Cd2SSe [P3m1, no. 156] was studied in GW (G₀W₀@PBE), where its computed electronic band gap equals 1.55 eV. Within r²SCAN, AlBNSb [P3m1, no. 156] is found to have a bulk modulus of 122 GPa. CHfNW [R3m, no. 160] was studied in MACE-MPA-0 (machine-learned potential) (remark: without LO-TO splitting), where its ω_max(Γ) equals 555 1/cm. Mg4Zn3O7 [Cm] (+1.5% uniaxial strain along [001]) was studied in DFT-LDA (remark: doubtful), where its harmonic mean of the directional hole effective masses equals 1.401 m0.